crystal; system; theory; remark; log₁₀ of the rate of crossing the barrier from the gas, per free site, in s⁻¹, at p = 1 Torr and T = 100 °C; log₁₀ of the rate of crossing the barrier from the gas, per free site, in s⁻¹, at p = 1 Torr and T = 200 °C; log₁₀ of the rate of crossing the barrier from the gas, per free site, in s⁻¹, at p = 1 Torr and T = 300 °C; log₁₀ of the rate of crossing the barrier from the gas, per free site, in s⁻¹, at p = 1 Torr and T = 400 °C
α-cristobalite SiO2(101) with 4.9 single silanols per nm²; reaction Co(CO)3(NO) → Co(CO)2(NO)* + CO (neutral ligand's displacement), 1.63 nm² cell; transition-state theory on RPBE//r2SCAN+rVV10; not checked against measurements; -22.1; -17.1; -13.8; -11.4